{"compound": "MgSnSi2O6", "system": "neutral magnesium on the silicon site in a sheet, 30-atom supercell", "method": "SCAN+rVV10", "theoretical largest energy gap near the Fermi level [eV]": 3.610, "theoretical HOMO-LUMO energy gap ΔEHL [eV]": 0.029}